DFT results

[HSE] baddeleyite (zirconia), Zr-site Al, charge 0, spin 1/2, about C1 symmetry, nucleus: Zr with 7 O at 2.03 to 2.34 Å, 2.34 Å from the atom with the most spin (remark: a lower, rearranged state exists; the isotropic part lacks core polarization): Zr-91 spin-dipolar hyperfine constant A_dip (A∥ = A_iso + 2A_dip) = 0.63 MHz